Computed values

Within r2SCAN, Y₁₇Al₁₂ in #217 is found to have a Bader partial charge averaged over Y sites of 1.02 e and a Bader partial charge averaged over Al sites of -1.38 e.
Within r2SCAN, CrNiAl2 in P4/mmm is found to have a Bader partial charge averaged over Cr sites of -0.52 e, a Bader partial charge averaged over Ni sites of -1.74 e and a Bader partial charge averaged over Al sites of 1.13 e.
Within r2SCAN, SrBi₂O₆ in #193 is found to have a Bader partial charge averaged over Sr sites of 1.72 e, a Bader partial charge averaged over Bi sites of 2.59 e and a Bader partial charge averaged over O sites of -1.15 e.
BaRh₃As₂ in #12 was studied in r2SCAN, where its Bader partial charge averaged over Ba sites equals 1.29 e, its Bader partial charge averaged over Rh sites equals -0.25 e and its Bader partial charge averaged over As sites equals -0.27 e.
Within r2SCAN, Rh₄SnSb₃ in #6 is found to have a Bader partial charge averaged over Rh sites of -0.53 e, a Bader partial charge averaged over Sn sites of 0.68 e and a Bader partial charge averaged over Sb sites of 0.48 e.
Within r²SCAN+rVV10, TlAuI6 in P-1 is found to have a Bader partial charge averaged over Tl sites of 0.64 e, a Bader partial charge averaged over Au sites of 0.14 e and a Bader partial charge averaged over I sites of -0.13 e.
PdSnBi in #216 was studied in r²SCAN+rVV10, where its Bader partial charge averaged over Pd sites equals -0.64 e, its Bader partial charge averaged over Sn sites equals 0.36 e and its Bader partial charge averaged over Bi sites equals 0.27 e.
C12H22Er2O23 in P1 was studied in r²SCAN+rVV10, where its Bader partial charge averaged over Er sites equals 2.32 e, its Bader partial charge averaged over H sites equals 0.49 e, its Bader partial charge averaged over C sites equals 1.13 e and its Bader partial charge averaged over O sites equals -1.26 e.
Within r²SCAN+rVV10, RbKAl₂Br₈ in #148 is found to have a Bader partial charge averaged over Rb sites of 0.89 e, a Bader partial charge averaged over K sites of 0.87 e, a Bader partial charge averaged over Al sites of 2.36 e and a Bader partial charge averaged over Br sites of -0.81 e.
AgPdBr5 in C2/c was studied in r²SCAN+rVV10, where its Bader partial charge averaged over Ag sites equals 0.64 e, its Bader partial charge averaged over Pd sites equals 0.62 e and its Bader partial charge averaged over Br sites equals -0.25 e.
Zr₆C₃O₂N in #12 was studied in r2SCAN, where its Bader partial charge averaged over Zr sites equals 1.93 e, its Bader partial charge averaged over C sites equals -2.21 e, its Bader partial charge averaged over O sites equals -1.51 e and its Bader partial charge averaged over N sites equals -1.95 e.
Within r²SCAN+rVV10, C₁₂H₁₄O₄S in #4 is found to have a Bader partial charge averaged over C sites of 0.13 e, a Bader partial charge averaged over H sites of 0.07 e, a Bader partial charge averaged over O sites of -1.28 e and a Bader partial charge averaged over S sites of 2.58 e.
Within r2SCAN, KRaBiO₄ in #107 is found to have a Bader partial charge averaged over K sites of 0.85 e, a Bader partial charge averaged over Ra sites of 1.63 e, a Bader partial charge averaged over Bi sites of 2.55 e and a Bader partial charge averaged over O sites of -1.26 e.
Zr₆Rh₂N in #12 was studied in r2SCAN, where its Bader partial charge averaged over Zr sites equals 1.10 e, its Bader partial charge averaged over Rh sites equals -2.30 e and its Bader partial charge averaged over N sites equals -1.98 e.
Sr4P3 in I-43d was studied in r²SCAN+rVV10, where its Bader partial charge averaged over Sr sites equals 1.39 e and its Bader partial charge averaged over P sites equals -1.85 e.
Within r2SCAN, SrGa₂Sb₂O₇ in #155 is found to have a Bader partial charge averaged over Sr sites of 1.71 e, a Bader partial charge averaged over Ga sites of 1.93 e, a Bader partial charge averaged over Sb sites of 1.87 e and a Bader partial charge averaged over O sites of -1.33 e.